Simulation summary

compound, symmetry, system, theory, remark, result
RbK₅P₂, P3m1, -, r²SCAN, -, elastic stiffness c33 33.75 GPa; elastic stiffness c44 5.40 GPa; isotropic Poisson ratio (VRH) 0.298; polycrystalline longitudinal sound velocity 3.577 km/s; transverse sound velocity vt of the polycrystalline aggregate 1.919 km/s; Debye temperature derived from elastic moduli 193.5 K
RhCo3Ni2Ga6, I4/mmm, +3% biaxial strain in the (110) plane, HSE06, -, calculated E_gap 0.00 eV
PbZnTe₂, I4̄2d, -, r2SCAN0, -, calculated minimum direct band gap 2.548 eV
Ba₃Cu₆SiGe₂, C2/m, +2.25% biaxial strain in the (001) plane, HSE12, doubtful, strain-induced change in total energy 9.922 meV atom⁻¹
Au8In2Bi, P-1, -1.6% biaxial strain in the (100) plane, r²SCAN, -, first-shell Au bond distance (max.) 3.402 Å
MgTiCdGa, Pmmm, on the lattice of MgTiZnGa, PBEsol, -, mean NN distance 2.755 Å; avg. NN distance at the Cd site (12 neighbors) 2.818 Å
Co2MnAl4, I4mm, -, r²SCAN, not the ground state; doubtful, volume 12.6 Å^3/atom
Nb₃Mo₃SiGe, R3, -, r²SCAN, -, volume 15.7 Å^3/atom
SrMgO₄, C2, -, PBEsol, -, transverse sound velocity vt of the polycrystalline aggregate 3.114 km/s; Debye temperature derived from elastic moduli 452.6 K
InGeP, P6₃mc, -, OFR2, -, DOS within ~0.2 eV of EF 0.414 states/eV per atom
Mn₈Al, I4/mmm, -, PBEsol, -, density 7.959 g/cm^3; mean NN distance 2.363 Å; lattice parameter a 8.385 Å; unit cell dimension c 2.769 Å; avg. NN distance at the Mn site (14 neighbors) 2.570 Å
W₂GeSi₃, Cm, -, PBEsol, -, E_form -0.33 eV/atom